Simulation summary

Compound; Symmetry; Case; Functional; Remark; Result
Fe2Co4Ni3Pd; P1; -; r2SCAN meta-GGA; -; "DOS within ~0.4 eV of E_F 0.874 states/eV per atom; spin polarisation of the electronic states near the Fermi level -70.80 %; highest spin magnetic moment among all atomic sites 2.890 μ_B"
CoPt3; R-3m, No. 166; -; mBEEF; doubtful: it includes the strain energy of another functional's geometry; formation energy per atom -0.11 eV/atom
Co2AgCu2Al5; Cm; (010) surface, 8.0 Å film; r2SCAN meta-GGA; -; specific surface energy 1.63 J/m²
La6As2SbBi3; C2/m; -; HSE06 hybrid DFT; -; DOS within ~0.4 eV of E_F 0.105 states/eV per atom